DFT results

Ag10PtAu in Fmmm, +3% biaxial strain parallel to (100) / DFT-r2SCAN / lattice parameter along the a axis: 5.589 Å / lattice parameter b: 8.532 Å / c-axis length: 17.79 Å / mass density: 11.52 g cm⁻³ / mean nearest-neighbour (NN) spacing: 2.795 Å / shortest Au nearest-neighbour distance: 2.795 Å
SrRu2SiAs in I4mm / DFT-r2SCAN / lattice parameter along the a axis: 4.213 Å / c-axis length: 10.54 Å / mass density: 6.973 g cm⁻³ / mean nearest-neighbour (NN) spacing: 2.559 Å / average distance from As to its 4 nearest neighbors: 2.428 Å